DFT results

formula, system, method, remark, result
unsupported 5-cation-layer HfO2 (010) slab cleaved from the monoclinic P21/c phase, adsorbate-free, r2SCAN+rVV10, not checked against measurements; it may have no barrier to the lower form; only metastable, mean bond length of O bound to 2 cations (at the face with the higher vacuum level) 1.98 Å; mean Bader charge of O bound to 2 cations (at the face with the higher vacuum level) -1.24 e; mean bond length of O bound to 4 cations (at the face with the higher vacuum level) 2.21 Å; mean Bader charge of O bound to 4 cations (at the face with the higher vacuum level) -1.37 e
unsupported 6-cation-layer ZrO2 (010) slab cleaved from the monoclinic P21/c phase, adsorbate-free, r2SCAN+rVV10, not checked against measurements, mean bond length of O bound to 2 cations (at the surface) 1.99 Å; mean Bader charge of O bound to 2 cations (at the surface) -1.24 e; mean bond length of O bound to 4 cations (at the surface) 2.24 Å; mean Bader charge of O bound to 4 cations (at the surface) -1.38 e
"substrate-free Hf0.5Zr0.5O2 film with a thickness of 4 cation layers, cut parallel to the (011) plane of the polar Pca21 crystal", "polarization along the c axis, alternating Hf/Zr layers, OH⁻ added to the positive side and H⁺ to the negative side, 1 of each per 37 Å² surface cell", r2SCAN+rVV10, not checked against measurements, mean bond length of O bound to 2 cations (at the polarization's positive face) 1.98 Å; mean Bader charge of O bound to 2 cations (at the polarization's positive face) -1.25 e; mean bond length of O bound to 3 cations (at the polarization's positive face) 2.10 Å; mean Bader charge of O bound to 3 cations (at the polarization's positive face) -1.29 e; mean bond length of OH bound to 1 cation (at the polarization's positive face) 1.93 Å; mean Bader charge of OH bound to 1 cation (at the polarization's positive face) -0.63 e